Simulation summary

r2SCAN gives the (111) Na₂PbNiO₄ surface in P2/m an E_ad of Cl using r²SCAN of -0.47 eV.

r2SCAN predicts that BaAl₃Si in I4mm has an E_ad of Cl using r²SCAN of -2.561 eV.

r2SCAN gives the (001) surface of HfTaSe4 in Pm (slab: large) an E_ad of Cl using r²SCAN of 0.50 eV.

r2SCAN predicts that the (0001) surface of NiZn5 in P-62m (slab: large) has an E_ad of Cl using r²SCAN of -1.11 eV, a ΔE_ads(OH) at the r²SCAN level of -0.43 eV and a r2SCAN adsorption energy of Cl relative to that of OH of -0.673 eV.

r2SCAN gives the (110) CoBe surface in Pm3̄m (slab: large) an E_ad of Cl using r²SCAN of -1.815 eV.

r2SCAN gives the (301) Ag₈Al surface in I4/mmm (slab: large) an E_ad of Cl using r²SCAN of -1.25 eV.

r2SCAN predicts that the (010) surface of HfTi3N in Pmn21 has an E_ad of Cl using r²SCAN of -3.116 eV.

r2SCAN predicts that the (001) TiGeSb surface in P4/nmm has an E_ad of Cl using r²SCAN of -0.669 eV.

r2SCAN gives the (310) G-phase MnAl₁₂ surface an E_ad of Cl using r²SCAN of -1.718 eV.

r2SCAN predicts that the (111) tau-boride U₂Co₂₁B₆ surface has an E_ad of Cl using r²SCAN of -1.648 eV.

r2SCAN gives the (001) BaCu₂As₂ surface in I4/mmm (slab: large) an E_ad of Cl using r²SCAN of -1.96 eV.

r2SCAN gives the (110) Hf₆Ni₁₆Ge₇ surface in Fm3̄m (slab: large) an E_ad of Cl using r²SCAN of -2.66 eV, a ΔE_ads(OH) at the r²SCAN level of -2.30 eV and a r2SCAN adsorption energy of Cl relative to that of OH of -0.355 eV.

r2SCAN predicts that the (101) Nb₇Al₉ surface in P4/mmm (slab: large) has an E_ad of Cl using r²SCAN of -2.08 eV, a ΔE_ads(OH) at the r²SCAN level of -1.82 eV and a r2SCAN adsorption energy of Cl relative to that of OH of -0.268 eV.

r2SCAN predicts that the (110) surface of Ti3Re2Cu in P4/mmm has an E_ad of Cl using r²SCAN of -2.42 eV, a ΔE_ads(OH) at the r²SCAN level of -2.04 eV and a r2SCAN adsorption energy of Cl relative to that of OH of -0.38 eV.

r2SCAN gives the (110) Ti₂CoRh surface in P4/mmm (slab: large) an E_ad of Cl using r²SCAN of -2.46 eV, a ΔE_ads(OH) at the r²SCAN level of -2.15 eV and a r2SCAN adsorption energy of Cl relative to that of OH of -0.302 eV.

r2SCAN predicts that the (001) KRuO₄ surface in I4₁/a has an E_ad of Cl using r²SCAN of 0.77 eV.

r2SCAN predicts that W₂Si in Fddd (remark: −2.18 eV on another face) has an E_ad of Cl using r²SCAN of -1.97 eV.

r2SCAN gives Ti₆N₅ in C2/m an E_ad of Cl using r²SCAN of -2.327 eV.

r2SCAN gives Pr₂Al₃Si in Pmm2 an E_ad of Cl using r²SCAN of -2.399 eV.

r2SCAN predicts that the (11-1) surface of Fe2Co2Al7 in C2/m has an E_ad of Cl using r²SCAN of -1.444 eV.

r2SCAN predicts that the (111) Cr23C6-type Mo₂Co₂₁B₆ surface has an E_ad of Cl using r²SCAN of -1.824 eV.

r2SCAN predicts that the (010) TaTe₅ surface in Cmcm (slab: large) has an E_ad of Cl using r²SCAN of 0.10 eV.

r2SCAN predicts that the (110) surface of Co2MnSn in Fm-3m has an E_ad of Cl using r²SCAN of -1.83 eV.

r2SCAN predicts that the (0001) surface of Gd2Zn17 in R-3m (slab: large) has an E_ad of Cl using r²SCAN of -1.92 eV, a ΔE_ads(OH) at the r²SCAN level of -1.31 eV and a r2SCAN adsorption energy of Cl relative to that of OH of -0.606 eV.

r2SCAN predicts that the (001) UCo₂Ge₂ surface in I4/mmm (slab: large) has an E_ad of Cl using r²SCAN of -2.583 eV.

r2SCAN gives the (101) MgRuB surface in Pnma (slab: large) an E_ad of Cl using r²SCAN of -2.13 eV, a ΔE_ads(OH) at the r²SCAN level of -1.83 eV and a r2SCAN adsorption energy of Cl relative to that of OH of -0.301 eV.